Within DFT (LDA), BeZn2S3 in Imm2 (at 9 GPa) is found to have a calculated VBM–CBM gap of 2.63 eV. Within DFT (r2SCAN), LaCuGaAl2 in Imm2 (on the lattice of LaPdGaAl2) is found to have a bulk resistivity at room temperature of 20.5 μΩ·cm.